Computed values

Q: What does r²SCAN+rVV10//rev-vdW-DF2 give for the reaction CH3C(CH3)N* → CH3C(CH2)N* + H* on Mo(321) (remark: the same calculation in rev-vdW-DF2 missed its lab check)?
A: The activation barrier relative to the adsorbed reactant is 0.06 eV.

Task: estimate the ωB97M-V/C-PCM//B3LYP-D4 result for the Si–O bond-breaking reaction in the etching of SiO2 by aqueous HF2⁻ with NH4⁺, modeled by the Si(OH)3-OSi(OH)3 cluster (microsolvated by 3 additional H2O, c(preassociated etchant) = 1 mol/L, associative path) (remark: this method missed its lab check; in ωB97M-V/SMD it lies below a neighboring minimum, so is no barrier from that side).
Answer: relative Gibbs energy of TS2 (2 H transfers, 25 °C, separated reactants = 0) 33.4 kJ mol⁻¹

Task: estimate the ωB97M-V/SMD//B3LYP-D4 result for transition state 1 in the aqueous-phase In–O scission of the In2O3 model cluster In(OH)F(H2O)-OIn(OH)2(H2O) by H3PO4 (3 further explicit waters, etchant at 1 mol/L, a path on which the metal first binds the new group; at this point: In-O forms).
Answer: WBI of the In–O bond to the leaving group 0.39, partial charge on the central In from IAO population analysis 1.65 e, intrinsic atomic orbital (IAO) charge of the departing oxygen -0.89 e and forming-bond In–O Wiberg index 0.09

Task: estimate the HSE06 on r²SCAN geometries result for an O atom (bonded to 3 In and 1 Zn at 2.01 to 2.16 Å) in amorphous indium gallium zinc oxide with an atomic ratio of In:Ga:Zn = 10:1:1 (defect-free, melt-quenched sample 1) (remark: such values missed their lab check; a learned potential made the glass).
Answer: ¹⁷O quadrupolar coupling constant C_Q 3.25 MHz

Q: What does r²SCAN+rVV10 give for the band of the bend of NH bonded to three Al (the higher in wavenumber of 2 such; one mode per cell) at the reacting site after the step N-H* + MoO2Cl2 → N-MoO2Cl* + HCl on (10-10) surface of AlN with one NH2 group bonded to each outermost aluminum and one hydrogen atom to each outermost nitrogen (simulation cell of 0.9 nm²) (remark: not checked against measurements; the product may have lower forms)?
A: The infrared intensity per cell for polarization perpendicular to the surface is 0.0 km/mol.

Q: What does DFT (PBEsol) give for Se-doped wurtzite Zn0.67Mg0.33O (2.08% anion substitution) (relaxed lattice parameters and positions (zero stress), one Zn32Mg16O47Se SQS, no configurational averaging) (remark: not checked against measurements)?
A: The vL along c at constant D is 6.60 km/s.

Q: What does ωB97X-D3(BJ) give for gaseous SnCl4(thf)⁺ (doublet, in loosely held pieces, cation of: tetrachloro(tetrahydrofuran)tin)?
A: The distance between the closest pair of tin and chlorine atoms is 2.247 angstrom and the interatomic distance d(Sn-O) is 4.350 angstrom.

Q: What does r²SCAN+rVV10 give for the reaction PH3(g) → PH2* + H* (dissociative adsorption) at the two atoms of one dimer (bare Si and bare Si) on clean Si(001)-(2×1) with a subsurface Sn atom under the reaction site (surface supercell of 2.36 nm²) (remark: this method missed its lab check on barriers)?
A: The transition state energy with respect to the isolated reactants is -0.56 eV and the backward reaction barrier is 1.79 eV.

Q: What does PBEsol on r²SCAN geometries give for an extra Na atom in amorphous MgAl2O4 (charge +1, Fermi level at mid-gap, mean over cells' lowest sites) (remark: not checked against measurements; a learned potential made the glass)?
A: The formation energy in the Na-rich limit (bulk Na reference) is -1.56 eV and the formation energy with μ_Na set to the energy of an isolated Na atom is -2.71 eV.

Task: estimate the PBE0-D3(BJ)//ωB97X-D3(BJ) result for gaseous AsEt (name: ethylarsenic) (remark: not checked against measurements).
Answer: vertical IP 8.56 eV, electron affinity (vertical) 0.69 eV, EA_ad 0.75 eV and vertical detachment energy (VDE) of the anion 0.74 eV

Q: What does optB88-vdW//rev-vdW-DF2 give for the reaction Al(CH3)ClI* → AlClI* + CH3* on Al-terminated γ-TiAl(110) (remark: this method puts whole depositions too far uphill)?
A: The ΔE of reaction with adsorbates at infinite separation is 0.26 eV.

Task: estimate the r²SCAN ΔSCF on r²SCAN+rVV10 geometries result for a surface Hf atom (bonded to 6 O, and to Cl of the adsorbate; 1.3 Å below the adsorbate-free surface's top heavy atom) beside intact adsorbed AlMe2Cl on clean (-111) face of HfO2 in the monoclinic phase (adsorption density 0.76 nm⁻²) (remark: its lab check passed, but had no case like this; less sure for a transition metal in a compound).
Answer: Hf 4f7/2 core-level shift with respect to the substrate line 0.13 eV, Hf 4f7/2 core-level shift excluding final-state screening, relative to the same line of the substrate 0.10 eV and Hf 4f7/2 final-state shift vs. the substrate line 0.03 eV

Q: What does transition-state theory on HSE06-D3(BJ)//r²SCAN+rVV10 give for the reaction Si3H8(g) → SiH(SiH3)2* + H* (dissociative adsorption) at the two atoms of one dimer (bare Si and bare Si) on unpassivated, adsorbate-free Si(001) surface, 2×1 (surface supercell of 2.36 nm²) (remark: r2SCAN+rVV10 missed its lab check on barriers)?
A: The log10 of the surface reaction rate constant in s⁻¹, starting from the adsorbed state, at 1000 °C is 11.1.

Task: estimate the scalar-relativistic LDA result for a free pair of neutral chromium and lutetium atoms (unrestricted formalism, lowest electronic state obtained) (remark: unlike r2SCAN's).
Answer: Nα − Nβ at R = 1.5 Å 1

Q: What does r2SCAN meta-GGA give for Nd-doped m-HfO2 (P21/c), 6.25 cat% Nd, with 1.56% compensating O vacancies (relaxed lattice parameters and positions (zero stress), one Hf30Nd2O63 SQS, no configurational averaging) (remark: not checked against measurements)?
A: The short lattice constant of the pseudocubic cell is 5.139 angstrom, the pseudocubic lattice parameter bpc, with apc ≤ bpc ≤ cpc is 5.218 angstrom and the longest pseudocubic lattice parameter is 5.312 angstrom.

Q: What does ωB97X-D3(BJ) give for gaseous GaEt2Cl (name: chlorodiethylgallium)?
A: The Hirshfeld atomic charge of Ga is 0.51 e, the Hirshfeld charge per ethyl ligand is -0.12 e and the Hirshfeld atomic charge of Cl is -0.27 e.